DFT-r2SCAN gives Ba2Cr2OSe2F2 [I4/mmm] an absorption of a small sphere in water (400 to 700 nm) of 5.4 μm²/μm³ and an absorption of a small sphere in water (700 to 1350 nm) of 0.28 μm²/μm³.

DFT-r2SCAN predicts that InSb2O4Cl [P4/mmm, tetragonal] has a formation energy of -1.50 eV/atom.